First-principles data

HISS run on wurtzite AlN (P63mc), Mo on Al's site, net spin 2 μB at charge +1 and 1 μB at charge 0 (remark: the spin is unsure; such values missed their lab check) finished: vertical emission energy if radiative (electron capture at charge +1) = 1.64 eV, vertical photoionization energy (electron release from charge 0) = 3.24 eV, vertical emission energy if radiative (hole capture at charge 0) = 3.38 eV, vertical photoionization energy (hole release from charge +1) = 4.98 eV
HSE06 run on c-AsB, interstitial hydrogen atom (H_i), net spin 1 μB at charge 0 and 0 μB at charge -1, in a metastable form at charge -1 (remark: such energies were too low in their lab check) finished: vertical emission energy if radiative (electron capture at charge 0) = 0.17 eV, vertical photoionization energy (electron release from charge -1) = 0.51 eV, vertical emission energy if radiative (hole capture at charge -1) = 1.32 eV, vertical photoionization energy (hole release from charge 0) = 1.66 eV
HISS run on 3C-CSi, fluorine at the carbon position (FC), net spin 1 μB at charge +2 and 0 μB at charge +1 (remark: such values missed their lab check) finished: vertical emission energy if radiative (electron capture at charge +2) = 0.61 eV, vertical photoionization energy (electron release from charge +1) = 2.41 eV, vertical emission energy if radiative (hole capture at charge +1) = 0.34 eV, vertical photoionization energy (hole release from charge +2) = 2.15 eV
HSE06 run on Si, interstitial nickel atom next to indium on a lattice site (Ni_i–In_Si), net spin 1 μB at charge 0 and 0 μB at charge -1, in a metastable form at charge -1 (remark: such energies were too low in their lab check) finished: vertical emission energy if radiative (electron capture at charge 0) = 0.26 eV, vertical photoionization energy (electron release from charge -1) = 0.44 eV, vertical emission energy if radiative (hole capture at charge -1) = 0.70 eV, vertical photoionization energy (hole release from charge 0) = 0.88 eV